According to PBEsol, the band of the antisymmetric C-H stretch of CH3 bonded to N (the higher in wavenumber of 2 such; 6 modes per cell) at the reacting site after the step Ge-O-H* + Hf(NMe2)4 → Ge-O-Hf(NMe2)3* + HNMe2 (earlier: GeCl4 binds at O-H and loses Cl as HCl, then H2O replaces the grafted group's Cl with OH, releasing HCl (three times)) on α-cristobalite SiO2(101) with 4.9 single silanols per nm² (1.6 nm² cell) (remark: the product may have lower forms) has a d_avg of the bonds involved in the stretching mode of 1.105 Å.
At the rev-vdW-DF2 level, one substitutional palladium atom on the titanium sublattice 4.6 Å beneath the Si/Ti-terminated (131) facet of TiSi₂ in the C54 structure (crystal axes a, b, c in order of increasing length) (remark: this method missed its lab check on pure metals) shows a substitutional energy of Pd at the Ti site (μ_Pd and μ_Ti from the pure solids) of 1.21 eV.
At the r²SCAN+rVV10 level, the reaction Se-Se + H2O → Se-OH + H-Se of one molecule with one Se-Se bond in amorphous As2Se3 (at one 2.36 Å bond picked for a low transition state, with the attacked Se bonded to 1 Se and 1 As, and the leaving Se to 1 Se and 1 As at an angle of 99° to the bond, in the product) (remark: a learned potential made the glass) shows a separation between the attacked Se and the departing Se of 3.10 Å, an interatomic distance from the attacked Se center to the O of the reacting molecule of 1.82 Å, a distance between the attacking molecule's oxygen and the transferring hydrogen of 2.47 Å and a Se(leaving)–H(transferred) distance of 1.48 Å.
According to r²SCAN+rVV10, antipolar orthorhombic (Pbca) ZrO2 with Ge on 6.25% of the cation sites and Ce on 6.25% of the cation sites (stress-free, one quasi-random Zr28Ge2Ce2O64 cell) has an effective coordination number (ECN) of O of 3.3 and an average bond length of O of 2.134 Å.